Computed values

Calculations on ZnCd3Te4 (Pmm2, #25) with PBEsol yield a formation energy from the elements of -0.38 eV atom⁻¹.
Calculations on KLuSe2 (P-3m1) (-1% biaxial strain in the (10-10) plane) with r2SCAN+D3(BJ)-ATM+SOC yield a strain energy of 1.592 meV per atom and an avg. in-plane stress (+ = tension) of -0.935 GPa.
In the lab, unstrained CdAs2 (tetragonal, I4122) shows a band gap of 1.0 eV. Calculations on CdAs2 (I4122, #98) (uniaxial strain ∥ [110]: -2.25%, transverse dimensions constant) with DD-r2SCANH yield a computed band gap E_g of 0.97 eV.
With PBEsol, we obtain for Al2CoY (Cmcm, #63) (remark: without LO-TO splitting) a highest phonon wavenumber at q = 0 (without LO–TO splitting) of 347 cm-1.